Calculated properties

When Zn on Si's site next to interstitial Fe in diamond cubic Si [Fd-3m] (charge -1, spin 3/2, about C3v symmetry, nucleus: Si with 4 Si at 2.34 to 2.37 Å, 4.44 Å from the atom with the most spin, mean of 6 alike) is calculated with HSE06 (remark: the isotropic part lacks core polarization), the ²⁹Si HFC Axx (principal value of smallest magnitude) is -2.48 MHz, the intermediate-magnitude principal value of the ²⁹Si hyperfine tensor is -2.73 MHz and the ²⁹Si A-tensor eigenvalue of greatest magnitude is -3.52 MHz.